Simulation summary

vdW-DF-cx run on PdIr2Si2 (P-3m1, #164) finished: formation energy = -0.52 eV/atom
DFT-r2SCAN run on Ba2TlSbO6 (I4/m, #87) finished: mean electron effective mass = 0.30 m_e
PET-OMAD-S (machine-learned potential) run on BaSr3Zn4In4 (Pm, #6) finished: shear modulus (Hill average) = 21.81 GPa, Young's modulus (Hill average) = 54.66 GPa, highest zone-centre vibration of the computed cell = 154.6 cm⁻¹, energy of mixing from BaZnIn and SrZnIn in the C2/m structure = 5.667 meV/atom, Poisson's ratio (Hill average) = 0.253, longitudinal speed of sound in a polycrystal = 3.341 km/s
Stillinger-Weber (force field) run on Hg2Zn4S5Se (R3m, #160), ε_biax = -1% in the (0001) plane finished: energy relative to the unstrained cell = 1.820 meV/atom, mean in-plane stress, positive in tension = -1.296 GPa
SevenNet-l3i5 (machine-learned potential) run on BaZrSe2 (P63/mmc, #194) finished: formation energy = -1.40 eV/atom
HISS run on Sr8RuPt3 (Pm-3m, #221) finished: lowest optical phonon at the zone centre (negative if imaginary) = -43.37 cm⁻¹
DFT-PBEsol run on Na2BiIO6 (Fm-3m, #225) finished: volume = 14.3 Å³/atom
DFT-PBEsol run on CuGePAs (R3m, #160) finished: volume = 19.6 Å³/atom
HSEsol run on TiV2Mn (Immm, #71) finished: theoretical band gap = 0.00 eV
DFT (LDA) run on HfTiNiW3 (R3m) finished: density of states within about 0.4 eV of the Fermi level = 1.081 states/eV per atom
DFT-HSE06 run on MnFeGa2 (Fm-3m, #225) (remark: without LO-TO splitting) finished: highest zone-center phonon frequency = 205 cm-1
DFT (LDA) run on TlKF2 (R-3m, #166) finished: formation energy = -2.31 eV/atom
DFT-PBEsol run on NaSr4B3N6 (Im-3m, #229) finished: formation energy = -1.13 eV/atom
DFT-PBEsol run on Y2TeSe (R3m, #160) (remark: doubtful) finished: mean Fermi velocity = 3.034 10⁵ m/s
DFT-PBEsol run on CaIn2Te4 (Cccm, #66) finished: volume = 32.9 Å³/atom
DFT-PBEsol run on Li2HfZnIn2 (I4mm, #107) finished: bulk modulus = 56 GPa
DFT-r2SCAN run on Li3Zn (P63/mmc, #194) finished: volume = 16.6 Å³/atom
MACE-MPA-0 (machine-learned potential) run on ScZrTi2P2 (I4mm, #107) finished: bulk modulus = 142 GPa
TASK run on HfSi2S6 (P-31m, #162) finished: hole mass (harmonic mean over directions) = 0.820 m_e
rev-vdW-DF2 run on Bi2InTe3SeCl (Cm) (remark: doubtful: it includes the strain energy of another functional's geometry) finished: formation energy = -0.39 eV/atom
rVV10 run on La3HF2Cl6 (Cm, #8) finished: volume = 23.6 Å³/atom
DFT-HSE06 run on AuBiOTe (Cmme, #67) (remark: without LO-TO splitting) finished: highest zone-center phonon frequency = 378 cm-1
vdW-DF3-opt1 run on V2Te (P4/nmm) finished: density of states within about 0.2 eV of the Fermi level = 0.851 states/eV per atom
SevenNet-0 (machine-learned potential) run on CaLu2AlO (P4/mmm, #123) finished: shear modulus (Hill average) = 42.85 GPa, Young's modulus (Hill average) = 110.4 GPa, elastic constant C11 = 158.5 GPa, elastic constant C12 = 80.99 GPa, elastic constant C13 = 41.87 GPa, elastic constant C33 = 142.1 GPa